solid Fe(C8H18N3)2(tmeda) (C8H18N3 has SMILES CC(C)(C)N=N[N-]C(C)(C)C), molecular crystal, sp. gr. C2/c, Z(primitive) = 2; rev-vdW-DF2; mean Fe-N bond length: 2.246 Å; shortest intermolecular H-H contact: 2.09 Å; shortest intermolecular C-H contact: 2.89 Å; shortest intermolecular C-C contact: 3.57 Å